Compound & Space group & Theory & Lightness (L*) & CIELAB a* & CIE b* & C* (CIELAB color) \\
\hline
InCa2SrN & P4/mmm, tetragonal & r2SCAN+rVV10 & 59 & 1 & 2 & 2 \\
Pd6Au5Zn & Cmmm & r2SCAN & 82 & 1 & 7 & 7 \\
Ga2FeTi2 & I4_1/amd, tetragonal & r2SCAN & 80 & 2 & 3 & 4 \\
CuRhNiFe & F-43m, cubic & r2SCAN & 86 & -5 & 5 & 7 \\
RhCeSi3 & I4mm, tetragonal & r2SCAN & 78 & 2 & 4 & 4 \\
Ga4Rh5Zr & P4/mmm, tetragonal & r2SCAN & 76 & 0.00 & 2 & 2 \\
MoTiCu6Se8 & P-42m, tetragonal & r2SCAN & 62 & -2 & -4 & 5 \\
IrTiY & P4/nmm, tetragonal & r2SCAN & 69 & 18 & -3 & 18 \\
AlPd2Ba2 & R-3m, rhombohedral & r2SCAN+rVV10 & 71 & 8 & 0.00 & 8 \\
AuPd2Hf2 & Cmcm, orthorhombic & r2SCAN & 69 & 0.00 & 3 & 3 \\
La2RhIr3 & R-3m & r2SCAN & 83 & 2 & 8 & 8 \\
Pd2NiSb6 & P-31m, trigonal & r2SCAN & 84 & -1 & 1 & 1 \\